Calculated properties

Compound & Space group & System & Theory & Remark & Result \\
\hline
ordered Hf$_{0.5}$Zr$_{0.5}$O$_{2}$ & #7 & S$_{O}$, polar orthorhombic phase, Hf and Zr in alternate (001) planes, charge +1, spin 1/2, on the O site with 2 Hf and 1 Zr at a mean 2.11 Å, about C1 symmetry, nucleus: O with 2 Zr at 2.05 to 2.14 Å and 1 Hf at 2.14 Å, 3.02 Å from the atom with the most spin & r2SCAN on HSE06 geometries & this charge is never the stable one; in a test radical the isotropic part was over 25% off the all-electron value & isotropic ¹⁷O hyperfine coupling a -6.82 MHz; axial ¹⁷O hyperfine coupling b (A∥ = a + 2b) -3.18 MHz \\
ordered Ga$_{0.25}$Al$_{0.75}$P & #215 & Mn$_{i}$, ordered alloy & HSE06 & a lower state may be missing; this method missed its lab check & highest stable charge 2 e; lowest stable charge 0.00 e \\
a-SiO$_{2}$ with a surface Si-CH$_{3}$ concentration of 4.1 × 10¹⁴ cm⁻² & - & etch step (*O)2Si(CH3)2 + HF(g) + H2O(g) → (*O)2SiF(CH3) + CH4(g) + H2O(g) (HF replacing CH3, with H2O as the proton's relay), at the Si atom initially bonded to two O (1.64, 1.65 Å) and two C (1.84, 1.85 Å), 1.85 Å bond cleaved, 1.45 nm² surface cell & transition-state theory on rev-vdW-DF2//r2SCAN+rVV10 & r2SCAN+rVV10 missed its lab check on barriers; may include the release of crowding strain; one patch of a glass that a learned potential made; one site of one small amorphous model & log10 of the rate constant of crossing the barrier in s⁻¹ (from the adsorbed state, 25 °C) -23.9; log10 of the rate constant of crossing the barrier in s⁻¹ (from the adsorbed state, 250 °C) -9.3; log10 of the rate constant of crossing the barrier in s⁻¹ (from the adsorbed state, 600 °C) -1.5 \\
amorphous In-Ga-Zn-O (In:Ga:Zn = 5:1:3) & - & 8 Ga atoms, melt-quench model no. 6, without defects & r²SCAN & such values missed their lab check; a learned potential made the glass & mean size of the quadrupole coupling C_Q of ⁷¹Ga (over all) 17.6 MHz; mean size of the quadrupole coupling C_Q of ⁷¹Ga (over the 4 bonded to 4 O) 17.2 MHz; mean size of the quadrupole coupling C_Q of ⁷¹Ga (over the 3 bonded to 5 O) 17.3 MHz \\